DFT results

With r2SCAN+rVV10, we obtain for cubic zinc-blende AlN with 16.7% of the cations substituted by Yb (cell and ions relaxed to zero stress, single Al₄₀Yb₈N₄₈ SQS cell) an average Bader charge per Al atom of 2.48 e, an average Bader charge per Yb atom of 1.89 e and an average Bader charge per N atom of -2.38 e.

With LAK with a full core hole on r2SCAN geometries, we obtain for an O atom (neighbours Ga at 1.88 Å (which has 4 O), Zn at 1.95 Å (4 O), Ga at 1.98 Å (4 O), Zn at 2.26 Å (5 O)) in InGaZnO₄ (amorphous) (undefected host, quenched structure no. 5, broadening width 1 eV, energies corrected to reproduce the experimental peak in ZnO) (remark: not checked against measurements; a learned potential made the glass) an O K-edge XAS peak cross-section (1st of 2 peaks) of 1.24 Mb and an O K-edge XAS peak cross-section (peak 2 of 2) of 1.24 Mb.

Calculations on the Pt_{Hf} defect in ordered Hf₀.₅Zr₀.₅O₂ (Pc, no. 7) (total spin moment of 0 μB in the -2 charge state and 1 μB in the -3 charge state, with a metastable structure in the -2 charge state) with r²SCAN (remark: it has rearranged away from the named sites; one charge is never the lowest (negative U); such values missed their lab check) yield a lattice relaxation energy in charge state -2, starting from the relaxed structure of charge state -3 of 1.62 eV, a Huang-Rhys parameter for charge state -2, from the relaxed geometry of charge state -3 of 40, a 1D effective phonon energy ħΩ, charge -2, -2/-3 CCD of 37 meV, a lattice relaxation energy in charge state -3, starting from the relaxed structure of charge state -2 of 1.52 eV, a Huang-Rhys parameter for charge state -3, from the relaxed geometry of charge state -2 of 54 and a 1D effective phonon energy ħΩ, charge -3, -2/-3 CCD of 24 meV.

Calculations on an isolated neutral Zn–Hf atom pair (lowest state found, head-on (180° c.m. scattering), c.m. energies) with scalar-relativistic ωB97M-V (remark: not checked against measurements) yield an internuclear separation at closest approach for E = 300 eV of 0.867 Å, an internuclear separation at closest approach for E = 1000 eV of 0.652 Å and an internuclear separation at closest approach for E = 3000 eV of 0.4764 Å.

Calculations on a single Cu atom adsorbed on Ag(111) (no chemical reaction with the support) with PBEsol (remark: the same calculation in r2SCAN+rVV10 missed its lab check) yield an adsorption energy relative to the isolated gas-phase atom (positive = exothermic) of 2.75 eV.

Calculations on the gas-phase reaction AlBr3(NMe3) → AlBr3 + NMe3 with a collision-limit estimate on ωB97M(2)//PBE0-D3(BJ) (remark: not checked against measurements) yield a log10 of an upper bound on the high-pressure rate constant in s⁻¹ at 200 °C of -0.8, a log10 of an upper bound on the high-pressure rate constant in s⁻¹ at 300 °C of 2.6 and a log10 of an upper bound on the high-pressure rate constant in s⁻¹ at 400 °C of 5.1.

With r²SCAN, we obtain for the C_{O}–Hᵢ complex in monoclinic HfO₂ (O sublattice position coordinated by 3 Hf atoms, mean separation 2.08 Å, total spin magnetization 0 μB (charge state +3), 1 μB (charge state +2), metastable state of the +2 defect) (remark: it has rearranged away from the named sites; one charge is never the lowest (negative U); the host also self-traps holes; from an extrapolated curve; such barriers missed their lab check, and real ones can be far lower) an activation barrier for capture of a hole at charge +2, Marcus model of 1.96 eV.

With transition-state theory on r2SCAN+rVV10, we obtain for the reaction Br* + H* → HBr(g) (recombinative desorption) at neighbouring atoms of two dimers in one row (Si-Br and Si-H) on otherwise H-terminated Si(001)-(2×1) (2.36 nm² supercell) (remark: this method missed its lab check on barriers; the products lie above the transition state) a log10 of the rate coefficient for crossing the barrier, in s⁻¹, at 400 °C of -7.2, a log10 of the rate coefficient for crossing the barrier, in s⁻¹, at 600 °C of -2.3, a log10 of the rate coefficient for crossing the barrier, in s⁻¹, at 800 °C of 0.7 and a log10 of the rate coefficient for crossing the barrier, in s⁻¹, at 1000 °C of 2.8.

With r2SCAN+rVV10, we obtain for the reaction O-[C5H13O2Si]* + MoCl5 → O-MoCl4* + [C5H13O2Si]Cl at a full inhibitor layer of trimethoxy(propyl)silane (bound by Si(nPr)(OMe)3 + H* → SiC5H13O2* + CH4O; 2.8 per nm²) on amorphous SiO₂ surface with an OH density of 4.1 nm⁻² (surface cell area 1.45 nm²) (remark: not checked against measurements; an unconfirmed saddle; one patch of a glass that a learned potential made; the slab has a lower form) a TS energy relative to separated reactants of 1.76 eV and an E_a from the adsorbed state of 2.30 eV.

With r2SCAN+rVV10//rev-vdW-DF2, we obtain for the elementary step CHC* + * → C2* + H* on CoSi₂(111) with Si termination (remark: the same calculation in rev-vdW-DF2 missed its lab check) a forward activation barrier from the adsorbed reactant of 1.46 eV.

Calculations on the reaction Al(N(CH3)2)2(iPr-amd)* → Al(N(CH3)2)2* + iPr-amd* on Al/Ni-terminated NiAl(110) (iPr-amd: N,N'-diisopropylacetamidinate) with harmonic transition-state theory on r2SCAN+rVV10//rev-vdW-DF2 (remark: the same calculation in rev-vdW-DF2 missed its lab check on barriers; the barrier may be too low, as DFT didn't follow the whole path) yield a log10 of the forward rate coefficient in s⁻¹ at 200 °C of 5.7, a log10 of the forward rate coefficient in s⁻¹ at 300 °C of 6.8, a log10 of the forward rate coefficient in s⁻¹ at 400 °C of 7.6, a log10 of the backward rate constant in site⁻¹ s⁻¹ at 300 °C and unit coverages of 4.4 and a log10 of the reactive sticking probability at 300 °C of 0.0.

Calculations on the gas-phase ion-pair formation e⁻ + AlCl2(NEtMe) → AlCl2⁻ + NEtMe⁺ (rearranged) + e⁻ with PBE0-D3(BJ)//ωB97X-D3(BJ) (remark: not checked against measurements) yield a thermochemical reaction threshold ΔE(0 K) of 6.80 eV.

With HISS, we obtain for an O vacancy with added 2 H near the interface of amorphous Al2O3 on β-Ga2O3(-201) (depth in a-Al₂O₃ = 1.1 Å, relative to interface 1) (remark: one site in one model; a lower structure may be missing; the passivant doesn't stay bonded at the defect; a nearby site is lower; a lower state of another sort isn't counted; includes a wider rearrangement of the stack; its depth differs with its charge; not checked against measurements) a binding energy (positive if bound) relative to 2 free H atoms (Fermi level at the VBM of β-Ga2O3) of 10.40 eV.

Calculations on Pt₅SiSb (P4/mmm, no. 123) (geometry optimized at the r²SCAN level) with r2SCAN+SOC + Boltzmann transport with a constant mean free path (remark: not checked against measurements) yield a relative resistivity change in a transverse magnetic field (orbital effect, averaged over three axes, B times mean free path of 100 T nm) of 1.0 %, a relative resistivity change in a transverse magnetic field (orbital effect, averaged over three axes, B times mean free path of 1000 T nm) of 32 %, an ordinary (orbital) longitudinal magnetoresistance averaged over three axes at a field–mean-free-path product of 100 T nm of 0.44 % and an ordinary (orbital) longitudinal magnetoresistance averaged over three axes at a field–mean-free-path product of 1000 T nm of 13 %.

Calculations on an isolated neutral Ga–Cs atom pair (lowest-energy state found, classical scattering from the repulsive branch, as a function of c.m. collision energy) with scalar-relativistic PBE0 (remark: not checked against measurements) yield a transport cross section at 100 eV of 4.94 Å², a transport cross section at 300 eV of 3.01 Å², a transport cross section at 1000 eV of 1.67 Å² and a transport cross section at 3000 eV of 0.877 Å².

With HSE06 on r2SCAN+rVV10 geometries, we obtain for a c-ZrO₂ (111) slab in vacuum (Fm-3m, 3 cation layers) (unpassivated, symmetry enforced) (remark: not checked against measurements) a parent bulk phase energy with the monoclinic (P21/c) bulk set to zero of 169.9 meV per cation.

With r2SCAN on r2SCAN+rVV10 geometries, we obtain for intact adsorbed COS on clean (111) surface of rhodium (at a coverage of 1.01/nm²) (remark: at best metastable, as a reacted form is lower) a work function (WF) of the surface with the adsorbed species of 4.80 eV.

Calculations on the CHCOH adsorbate on Cu(111) with rev-vdW-DF2 yield a minimum adsorbate–surface C–Cu distance of 2.02 Å, a r(C–H) within the adsorbate of 1.10 Å, a C-C bond length of the adsorbed species of 1.39 Å, a r(C–O) within the adsorbate of 1.37 Å and a r(O–H) within the adsorbate of 0.97 Å.

With ωB97M-V//r2SCAN+rVV10, we obtain for the reaction HfBr3* + F* + HBr(g) → HfBr4* + HF(g) at a top Hf atom (originally bonded to 6 F) on HfF₄(100) surface (1.52 nm² supercell) (remark: not checked against measurements; a state may be metastable) a reaction energy of the ligand's uptake of 1.18 eV.

With ωB97M-V//ωB97X-D3(BJ), we obtain for gaseous S(O)H (name: hydridooxosulfur) a ΔE for cation relaxation from the neutral equilibrium structure of -0.14 eV and a ΔE_relax (anion, neutral geometry → anion geometry) of -0.11 eV.

With PBE0-D3(BJ) on r2SCAN+rVV10 geometries, we obtain for the reaction Si-O + HF → Si-F + H-O of one molecule with one Si-O bond in non-crystalline SiOₓ of composition x = 1.5 (Si₄₄O₆₆ cell) (one bond chosen as representative, 1.64 Å long, coordination 4 O at the attacked Si and 2 Si at the leaving O, angle at that O 124°) (remark: the glass is a bond-switching model; the highest of 2 saddles) a calculated Γ-point band gap of the cell at the transition state of 5.00 eV.

With r2SCAN+SOC + Boltzmann transport with a constant relaxation time, we obtain for La3Pt3Bi4 (I-43d) (r2SCAN structure) (remark: the same calculation in r2SCAN missed its lab check on Hall coefficients for a constant mean free path; without dispersion, so weakly bound layers or chains may lie too far apart) an ordinary Hall coefficient R_0 in the weak-field limit at 295 K (negative for electron-like carriers) of 11.1 ×10⁻¹⁰ m³/C.

Calculations on a single P atom adsorbed on graphene with r2SCAN+rVV10 (remark: functionals disagree on its spin) yield a nearest C neighbor distance in the transition-state geometry of the most favorable hop of 3.47 Å, an adatom z coordinate at the saddle point of the easiest hop, with the clean surface's topmost atom at z = 0 of 3.45 Å, a Bader charge at the saddle point of the lowest-barrier hop of 0.01 e and a size of the adatom's Hirshfeld spin moment at the activated state of the easiest hop of 2.90 μ_B.

Calculations on the ligand transfer F* + Si(CH3)3(NMe2) → NMe2* + SiF(CH3)3, which hands NMe2 to a top Al atom (originally bonded to 3 O and 3 F) on fluorinated α-Al2O3(0001), with 15.3 F per nm² (1.37 nm² cell) with r2SCAN+rVV10 (remark: not checked against measurements; a surface atom is also pulled from its site; the product has a lower form) yield an energy of the separated products relative to the separated reactants of 2.44 eV and a product desorption energy of 0.89 eV.